{"formula": "In₂Ga₃P₃TeSe₂", "sg": "Pmm2, #25", "xc": "HISS", "energy of mixing from In2Ga3P3Se3 and In2Ga3P3Te3 in the Pmm2 structure [meV/atom]": -8.823}